Crystal & Symmetry & Theory & Result \\
\hline
CaRe₈Ru₄₇ & No. 187 & r2SCAN & density 13.51 g/cm³; energy above competing phases 53 meV/atom; cohesive energy 6.40 eV/atom; states at Fermi level 0.75 per eV per atom \\
LaNd2TaO7 & Cmcm & HSE06 & density 7.48 g/cm³; energy above competing phases -5 meV/atom \\
LaGaSe₃ & No. 62 & r2SCAN & density 6.30 g/cm³; energy above competing phases 107 meV/atom; cohesive energy 4.30 eV/atom \\
AgPtF₆ & No. 2 & r2SCAN & density 6.35 g/cm³; energy above competing phases -75 meV/atom; cohesive energy 3.20 eV/atom \\
Bi₁₅MoAs₈S₁₂ & No. 156 & r²SCAN+rVV10 & density 7.54 g/cm³; energy above competing phases 118 meV/atom; cohesive energy 3.13 eV/atom \\
Zr₅CSb₃ & No. 62 & r2SCAN & density 5.49 g/cm³; energy above competing phases 188 meV/atom; cohesive energy 5.55 eV/atom; states at Fermi level 0.45 per eV per atom \\
Cd3Zn4Al4Se12 & P1 & r2SCAN & density 4.73 g/cm³; energy above competing phases 27 meV/atom; cohesive energy 3.20 eV/atom \\
La2Te3O12 & P-3m1 & r2SCAN & density 4.92 g/cm³; energy above competing phases -10 meV/atom; cohesive energy 4.77 eV/atom \\
ZrFeSn & No. 216 & r2SCAN & density 7.15 g/cm³; cohesive energy 4.75 eV/atom; states at Fermi level 0.293 per eV per atom \\
ZnMnAs₂O₇ & No. 14 & r²SCAN+U & density 4.71 g/cm³; energy above competing phases 11 meV/atom \\
Ni₃SeS & No. 146 & PBEsol & density 7.01 g/cm³; energy above competing phases 3 meV/atom; states at Fermi level 0.39 per eV per atom \\
CuVO₃ & No. 62 & r²SCAN+U & density 4.26 g/cm³; energy above competing phases 76 meV/atom \\